First-principles data

compound & space group & system & expt. & theory & remark & result \\
\hline
LiNbO3-type magnesium metastannate & - & - & - & G0W0@r²SCAN (with r²SCAN's spin-orbit coupling added) & - & computed G0W0+SOC direct band gap 4.99 eV; computed energy of the minimum direct gap above E_g in G₀W₀ with SO coupling 0.12 eV \\
Ga4 Mg2 Y1 & #15 & - & - & DFT (r2SCAN) & - & V/N 20.0 Å^3/atom \\
Fe5 Li5 Ni2 O12 & #8 & - & - & r²SCAN+U & - & density 4.83 g cm⁻³; decomposition energy (negative if stable) 10 meV per atom \\
gallium(II) sulfide & #166 & (0001) facet & GaS (P63/mmc): ionisation energy 6.5 eV & r²SCAN+rVV10 & - & semilocal electron affinity χ = E_vac − E_C 3.91 eV; semi-local DFT ionization potential (IP) 5.79 eV \\
Cu2 Sm2 Tl1 & #127 & (201) facet & - & DFT (r2SCAN) & on (201), O next to Sm, H to Cu and Sm & r2SCAN H₂O* dissociation barrier 0.34 eV; DFT-r2SCAN energy of side-by-side H₂O dissociation products -2.43 eV \\
sodium orthovanadate & #31 & (230) facet & - & DFT (r2SCAN) & - & surface energy 0.43 J/m^2 \\
In1 Sb1 Se3 & #62 & - & - & r²SCAN+rVV10 & - & V/N 27.1 Å^3/atom \\
C2 Ga1 Ti4 & #63 & (130) facet & - & DFT (r2SCAN) & - & adsorption energy of intact NH₃ (r²SCAN) -1.21 eV \\